First-principles data

aqueous equilibrium [NbO(OH)4(H2O)]⁻ ⇌ [NbO2(OH)3]²⁻ + H2O + H⁺ | r2SCAN-D4/SMD//B3LYP-D4 with 12 explicit outer waters (remark: the same calculation in ωB97M-V/SMD missed its lab check; the method's mean absolute error on like measurements is 2.6 log units) | dissociation constant (pKa, 25 °C): 9.0
aqueous-phase deprotonation step [Cu(C2HO4)(H2O)2] → [Cu(C2O4)(H2O)]⁻ + H2O + H⁺, ligand, in any protonation state: oxalate | LC-ωPBE-D3(BJ)/SMD//B3LYP-D4 with no outer waters and a literature proton hydration energy (remark: the same calculation in ωB97M-V/SMD missed its lab check; the method's mean absolute error on like measurements is 4.1 log units) | dissociation constant (pKa, 25 °C): 2.7
aqueous-phase conversion of [Al(C2O4)(H2O)4]⁺ to [Al(C2O4)(OH)(H2O)3] with release of H⁺, ligand, in any protonation state: oxalate | r2SCAN-D4/SMD//B3LYP-D4 with no outer waters and a literature proton hydration energy (remark: the same calculation in ωB97M-V/SMD missed its lab check; the method's mean absolute error on like measurements is 4.0 log units) | dissociation constant (pKa, 25 °C): 0.6
the aqueous equilibrium [Cu(C6H5N3)(H2O)2]⁺ ⇌ [Cu(C6H4N3)(H2O)] + H2O + H⁺, ligand, in any protonation state: benzotriazole | ωB97M-V/SMD//B3LYP-D4 with 12 explicit outer waters (remark: this method missed its lab check; the method's mean absolute error on like measurements is 1.6 log units) | dissociation constant (pKa, 25 °C): 4.7 | standard free energy of reaction (ΔG°_r, 25 °C): 27.0 kJ mol⁻¹
the aqueous equilibrium [W(OH)2(H2O)4]²⁺ ⇌ [W(OH)3(H2O)3]⁺ + H⁺ | LC-ωPBE-D3(BJ)/SMD//B3LYP-D4 with no outer waters and a literature proton hydration energy (remark: the same calculation in ωB97M-V/SMD missed its lab check; the method's mean absolute error on like measurements is 4.1 log units) | dissociation constant (pKa, 25 °C): -1.8
aqueous acid–base equilibrium [SeO2(OH)2] ⇌ H⁺ + [SeO3(OH)]⁻ | DLPNO-CCSD(T)/CBS//B3LYP-D4 plus ωB97M-V/SMD solvation with no outer waters and a literature proton hydration energy (remark: the same calculation in ωB97M-V/SMD missed its lab check; the method's mean absolute error on like measurements is 4.4 log units) | dissociation constant (pKa, 25 °C): -5.1
aqueous-phase conversion of [CoF(H2O)5]⁺ to [CoF(OH)(H2O)4] with release of H⁺ | LC-ωPBE-D3(BJ)/SMD//B3LYP-D4 with no outer waters and a literature proton hydration energy (remark: the same calculation in ωB97M-V/SMD missed its lab check; the method's mean absolute error on like measurements is 4.1 log units) | dissociation constant (pKa, 25 °C): 13.4
aqueous-phase deprotonation step [MoO2(C2HO4)2(H2O)2] → [MoO2(C2H2O4)(C2O4)(OH)]⁻ + H2O + H⁺, ligand, in any protonation state: oxalate | PBE0-D3(BJ)/SMD//B3LYP-D4 with no outer waters and a literature proton hydration energy (remark: the same calculation in ωB97M-V/SMD missed its lab check; the method's mean absolute error on like measurements is 4.1 log units) | dissociation constant (pKa, 25 °C): -9.2
aqueous equilibrium [Ce(H2PO4)(H2O)8]³⁺ ⇌ [Ce(H2PO4)(OH)(H2O)6]²⁺ + H2O + H⁺, ligand, in any protonation state: phosphate | ωB97M-V/SMD//B3LYP-D4 with no outer waters and a literature proton hydration energy (remark: this method missed its lab check; the method's mean absolute error on like measurements is 4.1 log units) | dissociation constant (pKa, 25 °C): -7.7 | standard free energy of reaction (ΔG°_r, 25 °C): -44.0 kJ mol⁻¹
the aqueous equilibrium [Ru(C6H5O2)(H2O)4]²⁺ ⇌ [Ru(C6H4O2)(H2O)4]⁺ + H⁺, ligand, in any protonation state: catecholate | LC-ωPBE-D3(BJ)/SMD//B3LYP-D4 with no outer waters and a literature proton hydration energy (remark: the same calculation in ωB97M-V/SMD missed its lab check; the method's mean absolute error on like measurements is 4.1 log units) | dissociation constant (pKa, 25 °C): -0.6
aqueous-phase reaction H2O2 = HO2⁻ + H⁺, ligand, in any protonation state: peroxide | ωB97M-V/C-PCM//B3LYP-D4 with no outer waters and a literature proton hydration energy (remark: the same calculation in ωB97M-V/SMD missed its lab check) | dissociation constant (pKa, 25 °C): 21.8
solution-phase equilibrium [MoO3F(H2O)]⁻ ⇄ [MoO3F(OH)]²⁻ + H⁺ (solvent: water) | PBE0-D3(BJ)/SMD//B3LYP-D4 with no outer waters and a literature proton hydration energy (remark: the same calculation in ωB97M-V/SMD missed its lab check; the method's mean absolute error on like measurements is 4.1 log units) | dissociation constant (pKa, 25 °C): 12.7